amorphous InZnO_x (In/Zn = 1/1), O atom (bonded to 1 In and 3 Zn; 3.08 Å from the defect) at an O vacancy (charge +2; the missing O was bonded to 1 In and 3 Zn; nearest metals Zn at 1.9 Å, In at 2.1 Å, Zn at 2.2 Å, Zn at 3.1 Å and Zn at 3.2 Å); DFT-r2SCAN (remark: not checked against measurements; a learned potential made the glass; without the cell's charged background, about 0.2 eV higher per unit of positive charge; with the core hole its sign may differ); initial-state O 1s binding-energy shift (relative to its element's mean in the defect-free film): 0.02 eV; initial-state O 1s binding-energy shift (relative to the same atom without the defect): -0.04 eV
amorphous In-Ga oxide (In:Ga = 1:1), O atom (neighbours Ga at 1.88 Å (which has 4 O), Ga at 1.90 Å (4 O), In at 2.09 Å (5 O); 2.52 Å from the defect) at interstitial H (charge -1; as H on metal; nearest metals Ga at 1.6 Å, In at 1.9 Å, Ga at 2.7 Å, In at 2.9 Å and Ga at 3.0 Å); HSE06 ΔSCF on r²SCAN geometries (remark: not checked against measurements; a learned potential made the glass; usually not the lowest form at this charge; without the cell's charged background, about 0.2 eV higher per unit of positive charge); core-level O 1s binding-energy shift (relative to its element's mean in the defect-free film): 0.22 eV
a-Si3N4 slab terminated by NH2 (4.3 nm⁻²) and NH (4.3 nm⁻²), reaction N-H* + Hf(MeCp)2Me2 → N-Hf(MeCp)Me2* + MeCpH (Hf(MeCp)2Me2 = dimethylbis(methylcyclopentadienyl)hafnium), 2.33 nm² cell; HSE06-D3(BJ)//r²SCAN+rVV10 (remark: not checked against measurements; its edge-sharing tetrahedra may be unusually reactive; one patch of a glass that a learned potential made; the slab has a lower form); reaction energy (from the separated reactants to the adsorbed products): -0.48 eV; reaction energy (from the separated reactants to the separated products): 0.17 eV; desorption energy of the gaseous product: 0.65 eV
gas-phase reaction AlH2(acac) → AlH(acac) + H, acac: acetylacetonate; CCSD(T)//PBE0-D3(BJ) (remark: not checked against measurements); reaction enthalpy at 298 K: 338.7 kJ/mol
gas-phase reaction BH2OCH(CH2N(CH3)2)(CH3) → CH3CHCHN(CH3)CH3 + BH2OH; rev-vdW-DF2//PBE0-D3(BJ) (remark: not checked against measurements); reaction enthalpy at 298 K: 77.6 kJ/mol
gas-phase reaction Ir(dmap)3 → Ir(dmap)2 + dmap, dmap: 1-dimethylamino-2-propoxo; a collision-limit estimate on ωB97M-V//PBE0-D3(BJ) (remark: not checked against measurements; the functionals disagree widely); log10 of an upper bound on the high-pressure rate constant in s⁻¹ (200 °C): -2.6; log10 of an upper bound on the high-pressure rate constant in s⁻¹ (300 °C): 1.9; log10 of an upper bound on the high-pressure rate constant in s⁻¹ (400 °C): 5.0
W (bcc) sigma-5 (210)[001] symmetric tilt boundary containing H, one solute atom per 0.90 nm²; DFT-r2SCAN (remark: not checked against measurements); free-surface segregation energy from an interstitial site in bulk W (negative if bound) (solute at its most stable site on either fracture surface): -1.93 eV
amorphous SiO2 with 4.1 OH per nm², reaction Ru(tmm)(CO)3 → Ru(tmm)(CO)2* + CO (Ru(tmm)(CO)3 = tricarbonyl(trimethylenemethane)ruthenium) at a full inhibitor layer of acetic acid (bound by AcOH + OH* → C2H3O2* + H2O; 3.4 per nm²), less one molecule per cell,, 1.45 nm² cell; r²SCAN+rVV10 (remark: one patch of a glass that a learned potential made; the slab has a lower form); Bader charge of the reacting O atom at the transition state: -1.67 e; Bader charge of the reacting Ru atom at the transition state: 0.85 e; Bader charge of the reacting C atom at the transition state: 1.17 e
H interstitial near the Si(001) interface with Si3N4, 4.3 Å into the amorphous Si3N4 from interface 2, bonded to 1 N at charge +1, bonded to 1 Si at charge -1; DFT-HSE06 (remark: one site in one model); net spin moment (charge state -1): 0.00 μB; length of the H atom's shortest bond, to Si (charge state -1): 1.432 Å; intrinsic atomic orbital (IAO) charge of the H atom (charge state -1): -0.14 e
a-Ta2O5 with an OH site density of 4.7 sites/nm², reaction O-H* + Ru(EtCp)(NC4H4) → O-Ru(EtCp)* + pyrrole (Ru(EtCp)(NC4H4) = (ethylcyclopentadienyl)(pyrrolyl)ruthenium), 1.27 nm² cell; r²SCAN+rVV10 (remark: not checked against measurements; one patch of a glass that a learned potential made; the slab has a lower form); reaction energy (from the separated reactants to the adsorbed products): -1.08 eV; reaction energy (from the separated reactants to the separated products): -0.05 eV; reaction energy (from the separated reactants to the separated products, with the surface annealed): -0.30 eV; desorption energy of the gaseous product: 1.03 eV
the gas-phase dissociative ionization e⁻ + Mg(CF3)Cl → MgCl⁺ + CF3 + 2 e⁻; PBE0-D3(BJ)//ωB97X-D3(BJ) (remark: not checked against measurements); thermochemical threshold energy at 0 K: 10.37 eV
gaseous SnH2(OMe2), name: (dimethyl ether)dihydridotin; ωB97M-V without VV10//ωB97X-D3(BJ); dipole moment: 3.71 D
freestanding ZnO thin film with (100) surfaces and 4 cation layers derived from the Fm-3m rocksalt structure, bare; one-shot HSE06 on r²SCAN+rVV10 orbitals and geometries (remark: not checked against measurements); surface energy (mean of both faces): 0.66 J/m²; energy relative to the bulk wurtzite (P63mc) phase: 443.6 meV per cation; energy of the crystal that it was cut from relative to the bulk wurtzite (P63mc) phase: 256.7 meV per cation
a-HfO2 with 6.7 F/nm², reaction HfBr* + F* + SiBr4(g) → HfBr2* + SiFBr3(g) at a top Hf atom (originally bonded to 5 F and 1 O), 1.19 nm² cell; r²SCAN+rVV10 (remark: not checked against measurements; a state may be metastable; one patch of a glass that a learned potential made; the surface is metastable, as it has a lower form); reaction energy of the ligand's uptake: -0.27 eV
gas-phase reaction between IrH(CO)4 and OH yielding Ir(CO)4 and H2O by abstraction; transition-state theory with Eckart tunneling on PBE0-D3(BJ)//ωB97X-D3(BJ) (remark: not checked against measurements; overstated, as the saddle lies below the reactants; strong spin-orbit coupling is left out); log10 of the rate constant in cm³ molecule⁻¹ s⁻¹ (100 °C, high-pressure limit): -10.9; log10 of the rate constant in cm³ molecule⁻¹ s⁻¹ (200 °C, high-pressure limit): -11.1; log10 of the rate constant in cm³ molecule⁻¹ s⁻¹ (300 °C, high-pressure limit): -11.2; log10 of the rate constant in cm³ molecule⁻¹ s⁻¹ (400 °C, high-pressure limit): -11.2
ligand redistribution CoCl2(g) + AlH3(g) → CoHCl(g) + AlH2Cl(g); CCSD(T)//ωB97X-D3(BJ) (remark: not checked against measurements); reaction enthalpy at 298 K: -7.1 kJ/mol